Calculated properties

formula & symmetry & system & functional & remark & result \\
\hline
Ag1 Ga2 Pt2 & P4/mbm & - & PBEsol & - & density of electronic states g(E) within roughly 0.2 eV on either side of the Fermi level 0.214 states/eV per atom; polycrystalline shear modulus in the Voigt-Reuss-Hill approximation 56.48 GPa; Hill Young's modulus E$_{H}$ 153.0 GPa; elastic stiffness constant C$_{11}$ 233.1 GPa; elastic stiffness constant C$_{12}$ 165.7 GPa; elastic stiffness constant C$_{13}$ 112.8 GPa \\
Fe2 Ir1 & C2/m & (100) facet, 12.5 Å thick film & HSE06 & - & density of electronic states g(E) within roughly 0.2 eV on either side of the Fermi level 0.400 states/eV per atom; spin polarization around the Fermi energy -30.18 %; highest spin magnetic moment among all atomic sites 3.338 Bohr magnetons \\
Au1 Ge1 La2 & - & thin (110)-oriented layer, thickness: approx. 10 Å, indexing: ordered cell, substitution: Lu for outermost La & HSE06 & - & density of electronic states g(E) within roughly 0.2 eV on either side of the Fermi level 0.671 states/eV per atom \\
Ag1 Pd1 Sc1 & Cmcm & (010) facet, 13.7 Å thick film & r2SCAN & - & density of electronic states g(E) within roughly 0.2 eV on either side of the Fermi level 0.670 states/eV per atom \\
Ca1 Sb1 Sc1 & I4/mmm & - & mBEEF & - & density of electronic states g(E) within roughly 0.2 eV on either side of the Fermi level 1.019 states/eV per atom \\
ThSi2-type yttrium disilicide & - & (110) facet, 13.8 Å thick film & LDA & - & density of electronic states g(E) within roughly 0.2 eV on either side of the Fermi level 0.475 states/eV per atom \\
ScZr2Zn6 & - & (10-10) film, about 13 Å thick ({11-20} on the underlying hexagonal axes), with In for the outermost Zn & LDA & - & density of electronic states g(E) within roughly 0.2 eV on either side of the Fermi level 0.833 states/eV per atom \\
Al2 Cu1 Ni1 & P4/mmm & (110) facet, 8.2 Å thick film & LDA (VWN) & - & density of electronic states g(E) within roughly 0.2 eV on either side of the Fermi level 0.358 states/eV per atom \\
Ba3 O6 Tc1 & C2/m & (010) facet, 6.0 Å thick film & r2SCAN & doubtful: the average over energy may be far from the value at the Fermi level itself, and can even change the other way & density of electronic states g(E) within roughly 0.2 eV on either side of the Fermi level 0.525 states/eV per atom \\
FeB-type zirconium monogermanide & - & (110) facet, 3.4 Å thick film & PBEsol & - & density of electronic states g(E) within roughly 0.2 eV on either side of the Fermi level 0.942 states/eV per atom \\
Ta2Fe3Co & - & (10-10) film, about 12 Å thick (on the ordered crystal's own axes) & r2SCAN & - & density of electronic states g(E) within roughly 0.2 eV on either side of the Fermi level 0.956 states/eV per atom; spin polarization around the Fermi energy 3.78 %; highest spin magnetic moment among all atomic sites 2.964 Bohr magnetons \\
PtZnIn & F-43m & (110) surface, 4.3 Å film & TM & - & density of electronic states g(E) within roughly 0.2 eV on either side of the Fermi level 0.360 states/eV per atom \\
Ag4Zn5 & - & (100) film, about 8 Å thick ({110} on the underlying cubic axes) & HSE06 & - & density of electronic states g(E) within roughly 0.2 eV on either side of the Fermi level 0.286 states/eV per atom \\
Ge2 Mn2 Pr1 & I4/mmm & (100) facet, 3.9 Å thick film & PBEsol & doubtful & density of electronic states g(E) within roughly 0.2 eV on either side of the Fermi level 1.940 states/eV per atom; spin polarization around the Fermi energy 61.32 % \\
Au1 In2 Ni2 & P4/mbm & (100) facet, 13.7 Å thick film & AM05 & - & density of electronic states g(E) within roughly 0.2 eV on either side of the Fermi level 0.570 states/eV per atom \\
Al5 Ir4 Nb1 & P4/mmm & - & PBEsol & - & density of electronic states g(E) within roughly 0.2 eV on either side of the Fermi level 0.257 states/eV per atom; polycrystalline shear modulus in the Voigt-Reuss-Hill approximation 117.5 GPa; Hill Young's modulus E$_{H}$ 298.9 GPa; elastic stiffness constant C$_{11}$ 383.9 GPa; elastic stiffness constant C$_{12}$ 135.8 GPa; elastic stiffness constant C$_{13}$ 156.9 GPa \\
Eu1 Rh1 Si3 & I4mm & (100) facet, 4.2 Å thick film & HSE06 & - & density of electronic states g(E) within roughly 0.2 eV on either side of the Fermi level 0.356 states/eV per atom; spin polarization around the Fermi energy 10.68 %; highest spin magnetic moment among all atomic sites 6.914 Bohr magnetons \\
Ge2 Nd1 Ru2 & I4/mmm & (100) facet, 4.2 Å thick film & r2SCAN+rVV10 & - & density of electronic states g(E) within roughly 0.2 eV on either side of the Fermi level 1.030 states/eV per atom \\
CuAuO2 & P63/mmc & (10-10) surface, 5.2 Å film & optPBE-vdW & - & density of electronic states g(E) within roughly 0.2 eV on either side of the Fermi level 0.560 states/eV per atom; highest spin magnetic moment among all atomic sites 0.000 Bohr magnetons \\
Co1 Ni4 & I4/m & (110) facet, 11.6 Å thick film & r2SCAN+rVV10 & - & density of electronic states g(E) within roughly 0.2 eV on either side of the Fermi level 1.044 states/eV per atom; spin polarization around the Fermi energy -70.79 %; highest spin magnetic moment among all atomic sites 2.053 Bohr magnetons \\
Pt3 Sn1 & P6$_{3}$/mmc & (0001) facet, 9.2 Å thick film & r2SCAN+SOC & - & density of electronic states g(E) within roughly 0.2 eV on either side of the Fermi level 0.649 states/eV per atom \\
Ta6W5Ru & Immm & (001) surface, 20.3 Å film & AM05 & doubtful & density of electronic states g(E) within roughly 0.2 eV on either side of the Fermi level 0.617 states/eV per atom \\
Li1 Tl1 & Pm$\bar{3}$m & (110) facet, 7.2 Å thick film & rev-vdW-DF2 & - & density of electronic states g(E) within roughly 0.2 eV on either side of the Fermi level 0.480 states/eV per atom \\
C1 O1 Ti2 & - & thin (110)-oriented layer, t ≈ 8 Å, outermost Ti atoms replaced with V & r2SCAN & - & density of electronic states g(E) within roughly 0.2 eV on either side of the Fermi level 0.343 states/eV per atom; spin polarization around the Fermi energy 22.92 %; highest spin magnetic moment among all atomic sites 1.497 Bohr magnetons \\
Mo2VSe5Te & Cm & sheet, 2 layers & r2SCAN & - & density of electronic states g(E) within roughly 0.2 eV on either side of the Fermi level 0.120 states/eV per atom; spin polarization around the Fermi energy -24.62 %; highest spin magnetic moment among all atomic sites 0.911 Bohr magnetons \\
Ba7GaBi2O2 & I4/mmm & (100) surface, 7.9 Å film & PBEsol & - & density of electronic states g(E) within roughly 0.2 eV on either side of the Fermi level 0.769 states/eV per atom \\
Cu4 Y3 Zn2 & C2/m & (010) facet, 8.5 Å thick film & r2SCAN+rVV10 & - & density of electronic states g(E) within roughly 0.2 eV on either side of the Fermi level 0.644 states/eV per atom \\
Cu1 Ge2 La2 Pd1 & P$\bar{6}$m2 & (11$\bar{2}$0) facet, 4.3 Å thick film & LDA & - & density of electronic states g(E) within roughly 0.2 eV on either side of the Fermi level 1.128 states/eV per atom \\
La1 Se1 Sn1 & P4/nmm & (100) facet, 4.2 Å thick film & r2SCAN & doubtful & density of electronic states g(E) within roughly 0.2 eV on either side of the Fermi level 0.135 states/eV per atom \\
N1 Ti1 Zr1 & C2/m & (001) facet, 19.7 Å thick film & r2SCAN+SOC & - & density of electronic states g(E) within roughly 0.2 eV on either side of the Fermi level 0.794 states/eV per atom \\
Al1 Ge1 Sc1 & Cmcm & (100) facet, 9.8 Å thick film & r2SCAN & - & density of electronic states g(E) within roughly 0.2 eV on either side of the Fermi level 0.456 states/eV per atom \\
Au2 N1 Sr4 & I4/mmm & (100) facet, 10.1 Å thick film & r2SCAN & doubtful & density of electronic states g(E) within roughly 0.2 eV on either side of the Fermi level 0.443 states/eV per atom \\